DFT results

[r2SCAN+rVV10] TmTh2Pt2AgSn3 [No. 156]: ρ_calc = 10.84 g/cc, energy relative to competing phases = 23 meV per atom